Formula  Space group  System  Functional  Remark  Result
A15 Ta3Au  -  -  r²SCAN  -  DOS within ~0.4 eV of EF 1.075 states/eV per atom
ScMn4Al8  C2/m  -  PBEsol  -  DOS within ~0.4 eV of EF 0.670 states/eV per atom
Fe3Pd5 (110)  P4/mmm, #123  7.6 Å thick layer  HSE06  doubtful: it includes the strain energy of another functional's geometry  specific surface energy 1.49 J/m²
ZrCoZn  P31m, #157  -  r²SCAN  -  cell length a 6.861 Å; unit-cell parameter c 3.348 Å
TaW5Mo6  Immm  neutral W-on-Mo antisite (next to 2 Ta and 6 W), 24-atom cell, from the pure elements  rev-vdW-DF2  doubtful: it includes the strain energy of another functional's geometry  ΔEf 0.05 eV
Ir5Ge7  I4mm  neutral Ge vacancy (site 2 of 3), 36-atom cell, Ge-rich  PBEsol  -  ΔEf 2.35 eV
Zr2PtSi2Ge (100)  Pmn21, #31  6.0 Å thick layer  HSEsol  doubtful: it includes the strain energy of another functional's geometry  specific surface energy 1.83 J/m²
Cd4Hg2S3Te3  Cm  -  HSE06  -  cell length a 22.88 Å; b-axis length 4.408 Å; unit-cell parameter c 7.205 Å; ρ_calc 6.079 g/cc; mean nearest-neighbour distance 2.619 Å; lattice parameter β (conventional cell) 90.03 degrees
UGe3 (111)  Pm-3m, #221  4.8 Å thick layer  PET-MAD-S 1.6 (machine-learned potential)  -  specific surface energy 1.19 J/m²
Mg4NbRh5 (101)  P4/mmm, #123  12.2 Å thick layer  r2SCAN+D3(BJ)  -  specific surface energy 2.43 J/m²
Zr2Rh2Au  P4/mbm, #127  Mo-for-Zr substitution (Mo_Zr), on 1 of 12 sublattice sites  MS1  -  DOS within ~0.4 eV of EF 0.648 states/eV per atom
TlAgMnSnBr6  R3, #146  -  MS0  -  average volume per atom 31.4 Å^3/atom
HgGa2Te2Se2  P1  -  PET-OMAD-S (machine-learned potential)  -  average volume per atom 28.4 Å^3/atom
Sr2ZnO3  C2/c  (001) surface, 11.8 Å film  HSE12s  -  computed Eg^dir 3.793 eV
SrN  C2/m  P substituting for N (6-fold site), 1 in 16  r²SCAN  -  DOS within ~0.4 eV of EF 0.459 states/eV per atom
VSe2  -  Cl substituting for Se in a sheet, 1 in 24  PBEsol  -  cell length a 3.264 Å; thickness between the outermost atoms 3.202 Å; ⟨dNN⟩ (dopant site, 3-fold coordination) 2.399 Å; per-atom area change ΔA/A0 -0.535 %